DFT results

crystal & space group & system & expt. & theory & remark & result \\
\hline
In5AlN6 & R3 & point defect V_{In}^0 (site 1 of 3), cell size N_atoms = 24 & - & HSE06 & - & theoretical widest gap near the Fermi level 0.521 eV; theoretical gap between filled and empty levels 0.521 eV; net spin moment of the cell 3 μB; largest spin moment on one atom 0.536 μB \\
ordered Ge1.5Si1.5N4 & R3 & point defect V_{N}^0 (next to 1 Ge and 2 Si), cell size N_atoms = 28 & - & PBE+D3 & - & theoretical widest gap near the Fermi level 0.983 eV; theoretical gap between filled and empty levels 0.349 eV \\
Ba2SnTiO6 & Fm-3m & Bi substituting for Ti, 1 in 4 & - & PBE & doubtful & theoretical widest gap near the Fermi level 1.352 eV \\
GaAl2P3 & P3m1 & - & - & SCAN & - & theoretical widest gap near the Fermi level 1.856 eV; theoretical gap between filled and empty levels 1.856 eV \\
BaPbSn2O6 & Amm2 & point defect F_{O} (6-fold site), 16.7% F doping & - & r2SCAN+D3(BJ) & - & theoretical widest gap near the Fermi level 0.409 eV; theoretical gap between filled and empty levels 0.000 eV \\
tungsten trioxide (WO3) & Pm-3m & - & WO3 (P21/c): band gap 2.6 eV & HSE06 & - & theoretical widest gap near the Fermi level 1.633 eV; theoretical gap between filled and empty levels 1.633 eV \\
HfZrS3Te & - & neutral S-on-Te antisite in a sheet, 36-atom cell & - & HSE06 & - & theoretical widest gap near the Fermi level 0.856 eV; theoretical gap between filled and empty levels 0.856 eV \\
MgZnO2 & R-3m & - & Mg0.5Zn0.5O (alloy): band gap 4.5 eV (film) & HSE06@PBE & - & theoretical widest gap near the Fermi level 4.468 eV; theoretical gap between filled and empty levels 4.468 eV \\
Ga2S2Te & I4_1md & - & - & HSE06@PBE & - & theoretical widest gap near the Fermi level 2.976 eV; theoretical gap between filled and empty levels 2.976 eV \\
orthorhombic GeS & Pnma & - & band gap 1.8 eV (orthorhombic) & PBE0@PBE & - & theoretical widest gap near the Fermi level 2.397 eV; theoretical gap between filled and empty levels 2.397 eV \\
ordered Ge0.25Si0.75O2 & Immm & point defect Ag_{Si} (site 1 of 2), 1/9 substitution & - & PBEsol & doubtful & theoretical widest gap near the Fermi level 2.242 eV \\
ScAl3O6 & R3 & point defect V_{Al}^0 (site 2 of 3), cell size N_atoms = 40 & - & PBE & - & theoretical widest gap near the Fermi level 4.803 eV; theoretical gap between filled and empty levels 0.000 eV \\